PET-MAD-S 1.6 (machine-learned potential) predicts that ordered Ge0.5Si0.5C in P3m1 (P3m1 order with 12% unlike pairs) has an enthalpy of formation of 0.02 eV/atom. PBE gives C15 NbCo2 (-1% biaxial strain in the (001) plane) a theoretical band gap of 0.00 eV. Measurements on unstrained NbCo2 (MgCu2 type, Fd-3m) find a band gap of 0 eV (a metal, no gap). PBEsol gives Ba3SrMo4O16 in P1 (+0.75% biaxial strain in the (010) plane) a hole effective mass (harmonic mean over directions) of 3.085 m_0, a strain energy of 0.584 meV/atom and an average in-plane stress (σ_xx + σ_yy)/2 (tensile > 0) of 0.815 GPa. PBE predicts that ScMnCo in Imma (remark: not the ground state) has a net magnetic moment μ of 0.40 Bohr magnetons per atom. PBEsol gives ScIn3B3 in R3m a crystallographic density D_x of 4.929 g/cc, a mean distance to the closest neighbouring atom of 2.017 Å, a unit cell dimension a of 8.629 Å, a unit cell dimension c of 6.611 Å and a mean distance between the indium site and the 3 closest atoms of 2.370 Å. PBE predicts that ordered Ta0.5Nb0.5W in P2/m (-3% uniaxial strain along [010]) has a density of states within about 0.2 eV of the Fermi energy of 0.700 states/eV per atom, a strain energy of 10.96 meV/atom and an axial stress under uniaxial loading (tensile positive) of -7.249 GPa. PET-MAD-S 1.6 (machine-learned potential) gives SrCdF4 in P4/nmm an enthalpy of formation of -3.38 eV/atom. LDA gives TaSi in Cmmm a cell volume per atom of 15.2 A^3/atom. PBE+D3(BJ) predicts that SnMoS3Se in P3m1 has an enthalpy of formation of -0.47 eV/atom. MACE-MPA-0 (machine-learned potential) predicts that SnGeO3 in Cm has a Hill-averaged shear modulus G_H of 27.33 GPa, a modulus of elasticity (Hill average) of 67.74 GPa, a Poisson's ratio (Voigt–Reuss–Hill average) of 0.239, a longitudinal sound speed in the polycrystalline material of 3.841 km/s, a polycrystalline shear wave velocity of 2.249 km/s and a Debye temperature from elastic constants of 303.0 K. PBEsol predicts that TiS2 in P-3m1 (+0.5% biaxial strain in the (0001) plane) has a theoretical band gap of 0.00 eV. Experimentally, unstrained TiS2 (C6, P-3m1) has an optical gap of 0.7 eV (298 K, Ti1+xS2, x near 0). r2SCAN predicts that rocksalt titanium(III) nitride has a density of states within about 0.2 eV of the Fermi energy of 0.407 states/eV per atom, a mean magnitude of the group velocity on the Fermi surface of 7.309 10⁵ m/s, a Hill-averaged shear modulus G_H of 197.8 GPa, a modulus of elasticity (Hill average) of 485.1 GPa, a C11 of 611.1 GPa and a C12 of 136.7 GPa. In the lab, it shows a shear modulus of 173 GPa (Brillouin scattering), a Young's modulus of 450 GPa (298 K), a C11 of 625 GPa (cubic) and a C12 of 171 GPa (cubic). PET-MAD-S 1.6 (machine-learned potential) gives MoGeSi in I4mm (+2% biaxial strain in the (001) plane, other dimensions held) a strain energy of 15.44 meV/atom and an average in-plane stress (σ_xx + σ_yy)/2 (tensile > 0) of 8.515 GPa. PBE+D3 gives Mg2ZnO3 in P-3m1 (remark: doubtful) a min. optical phonon freq. at Γ (imag. as negative) of 133.9 cm^-1. PBE predicts that Ni3Sn2Sb2 in C2/m (+2% biaxial strain in the (100) plane) has a density of states within about 0.2 eV of the Fermi energy of 0.435 states/eV per atom. MACE-MPA-0 (machine-learned potential) predicts that BaCaZr2O6 in Cmmm has a cell volume per atom of 14.7 A^3/atom. PBE+D3(BJ) gives MgZnCu in Imma (+2.4% uniaxial strain along [100]) a cell volume per atom of 15.0 A^3/atom. r2SCAN gives RbLiS in P6_3/mmc (on the lattice of KLiS) an incompressibility of 43 GPa. PBEsol predicts that AgI in F-43m (started as I-4m2) has a theoretical direct band gap of 1.201 eV. In the lab, it shows a band gap of 2.8 eV (zincblende). PBE gives Zr2TiSiO8 in I-4m2 an electron effective mass m* of 1.61 m_0. PBE predicts that ordered Zr0.2Ti0.8N in Immm (+1% biaxial strain in the (001) plane) has a density of states within about 0.2 eV of the Fermi energy of 0.443 states/eV per atom, a strain energy of 3.189 meV/atom and an average in-plane stress (σ_xx + σ_yy)/2 (tensile > 0) of 5.211 GPa. r2SCAN predicts that Zn2PCl in P-4m2 (on the lattice of Ni2PCl) has a density of states within about 0.2 eV of the Fermi energy of 0.320 states/eV per atom. PET-MAD-S 1.6+D3(BJ) (machine-learned potential) gives Rb4TiPtH12 in P-3m1 an incompressibility of 18 GPa. PBEsol gives glaserite-type K3NaSe2O8 in P-3m1 (-1.5% uniaxial strain along [1-100]) a min. optical phonon freq. at Γ (imag. as negative) of 20.25 cm^-1, a mean clamped-ion dielectric constant of 2.568 and a static refractive index n(0) averaged over directions of 1.603. PBE predicts that L11 PtCu in R-3m (+2% uniaxial strain along [0001]) has a strain averaged over the two transverse directions of -0.480 %. PBEsol gives ordered Hf0.5Zr0.5S2 in Cmmm a theoretical direct band gap of 0.262 eV. r2SCAN predicts that MnCoTe2 in P-3m1 has a net magnetic moment μ of 1.50 Bohr magnetons per atom. SevenNet-l3i5 (machine-learned potential) predicts that CuPdNiGa in F-43m has a cell volume per atom of 13.1 A^3/atom. PBE predicts that manganese disilicide (MnSi2) in Fm-3m has a min. optical phonon freq. at Γ (imag. as negative) of 283.7 cm^-1. PBEsol predicts that WReO6 in P4/mmm (at 3 GPa) has a unit cell dimension a of 3.772 Å, a unit cell dimension c of 7.548 Å, a crystallographic density D_x of 7.205 g/cc, a mean distance to the closest neighbouring atom of 1.879 Å and a mean distance between the rhenium site and the 6 closest atoms of 1.880 Å. GFN1-xTB (tight binding) gives zincblende Sn0.5Ge0.5 a Hill-averaged shear modulus G_H of 22.31 GPa, a modulus of elasticity (Hill average) of 60.06 GPa, a C11 of 86.21 GPa, a C12 of 54.32 GPa, a C44 of 27.94 GPa and a Poisson's ratio (Voigt–Reuss–Hill average) of 0.346. PBE predicts that CaLa2SnO6 in R-3 has an enthalpy of formation of -2.84 eV/atom.